DFT results

Q: What does SCAN+rVV10 give for a neutral antimony-on-phosphorus antisite defect (Sb_P) in Sr4SbP2 (space group I-42d) (28-atom cell, from the pure elements) (remark: doubtful: it includes the strain energy of another functional's geometry)?
A: The formation energy E_f is 0.15 eV.

Q: What does HSE12 give for a neutral Pd-on-Hf antisite (next to 6 Hf, 4 Pd and 5 Si) in Hf3PdNiSi3 (space group Amm2) (48-atom cell)?
A: The DOS within ~0.4 eV of E_F is 0.284 states/eV per atom.